r2SCAN meta-GGA run on low-density a-InGaZnO₄ (ρ = 5.24 g/cm³), Zn atom (bonded to 4 O; to 5 O without the defect; 2.26 Å from the defect) at an O vacancy (charge +2; the missing O was bonded to 2 In and 2 Zn; nearest metals Zn at 2.3 Å, Zn at 3.1 Å, In at 3.1 Å and In at 3.2 Å) (remark: such values missed their lab check; a learned potential made the glass) finished: quadrupole coupling C_Q of ⁶⁷Zn = 29.0 MHz, field-gradient asymmetry η = 0.39